Computed values

compound & symmetry & case & theory & result & observed \\
\hline
Ba2Ir & Cmcm & - & DFT (PBE) & ρ 6.29 g/cc; cohesive energy (E$_{coh}$) 3.83 eV/atom; D(E$_F$) 1.18 per eV per atom & - \\
tetragonal barium nickel ruthenium arsenide (BaNiRuAs$_2$) & P4/nmm & - & r²SCAN+rVV10 & ρ 7.23 g/cc; E$_{hull}$ (compound itself excluded from the hull) 6 meV/atom; cohesive energy (E$_{coh}$) 4.77 eV/atom; D(E$_F$) 0.65 per eV per atom & - \\
Ti2ON2 & C2/c & - & r2SCAN meta-GGA & ρ 4.48 g/cc; cohesive energy (E$_{coh}$) 6.44 eV/atom & - \\
cubic cadmium scandium oxide (CdSc$_2$O$_4$) & Fd-3m & - & r2SCAN meta-GGA & ρ 4.86 g/cc; E$_{hull}$ (compound itself excluded from the hull) 2 meV/atom; cohesive energy (E$_{coh}$) 6.04 eV/atom & - \\
UFe2As2 & I4/mmm & no spin & r2SCAN meta-GGA & ρ 11.03 g/cc; cohesive energy (E$_{coh}$) 4.27 eV/atom; D(E$_F$) 1.275 per eV per atom & - \\
trigonal lithium palladium zirconium telluride (LiPdZrTe$_4$) & P3m1 & - & r²SCAN+rVV10 & ρ 6.59 g/cc; E$_{hull}$ (compound itself excluded from the hull) 85 meV/atom; cohesive energy (E$_{coh}$) 3.90 eV/atom; D(E$_F$) 0.67 per eV per atom & - \\
Mg2Zr3 & P-3m1 & - & BEEF-vdW & ρ 4.57 g/cc; D(E$_F$) 1.01 per eV per atom & - \\
rhombohedral niobium vanadium carbide (NbVC$_2$) & R-3m & - & r2SCAN meta-GGA & ρ 6.87 g/cc; E$_{hull}$ (compound itself excluded from the hull) 84 meV/atom; cohesive energy (E$_{coh}$) 7.12 eV/atom; D(E$_F$) 0.39 per eV per atom & - \\
orthorhombic intermetallic TiIr & Cmcm & - & DFT (PBE) & ρ 12.79 g/cc; cohesive energy (E$_{coh}$) 7.09 eV/atom; D(E$_F$) 0.67 per eV per atom & - \\
TbSc2Ni3Sb3 & I-4m2 & - & r2SCAN meta-GGA & ρ 7.46 g/cc; E$_{hull}$ (compound itself excluded from the hull) 15 meV/atom & - \\
Rb2SiS3 & C2/m & - & r²SCAN+rVV10 & ρ 2.81 g/cc; E$_{hull}$ (compound itself excluded from the hull) -40 meV/atom; cohesive energy (E$_{coh}$) 3.94 eV/atom & - \\
triclinic BiCl$_2$I & P-1 & - & vdW-DF3-opt2 & ρ 4.79 g/cc & - \\
RbBF4 & P42/nmc & - & r2SCAN meta-GGA & ρ 3.03 g/cc; cohesive energy (E$_{coh}$) 4.99 eV/atom & - \\
tetragonal pentamolybdenum trisilicide & - & - & r²SCAN+rVV10 & ρ 8.28 g/cc; E$_{hull}$ (compound itself excluded from the hull) -26 meV/atom; cohesive energy (E$_{coh}$) 5.97 eV/atom; D(E$_F$) 0.49 per eV per atom & density 8.1 g/cm³ (tetragonal) \\
rhombohedral H$_4$O$_5$Sr$_3$ & R-3m & - & vdW-DF-cx & ρ 3.63 g/cc; E$_{hull}$ (compound itself excluded from the hull) 23 meV/atom & - \\
hexagonal potassium zinc antimonide (KZnSb) & P-6m2 & - & r²SCAN+rVV10 & ρ 4.07 g/cc; E$_{hull}$ (compound itself excluded from the hull) 13 meV/atom; cohesive energy (E$_{coh}$) 2.29 eV/atom & - \\